Computed values

With r2SCAN+rVV10, we obtain for the etch step (*Si)SiF3 + HF(g) → *SiH + SiF4(g) (HF breaking the last Si-Si back bond; once the site has reacted with 2 HF) on Si(111) with one H bonded to every outermost Si atom (1.15 nm² supercell) a length of the new Si-H bond in the product of 1.47 Å.